Simulation summary

Task: estimate the PBE+D3(BJ) result for ordered MoS0.5Se1.5 [#187].
Answer: density ρ 6.682 g/cc, average nearest-neighbor distance 2.486 Å, lattice parameter along the a axis 3.244 Å, unit-cell edge length c 25.13 Å and ⟨d⟩ from the Mo site to its 6 NNs 2.496 Å

Q: What does LDA (VWN) give for PtAl3 [#166] (on the lattice of NiAl3)?
A: The calculated band gap E_g is 0.00 eV.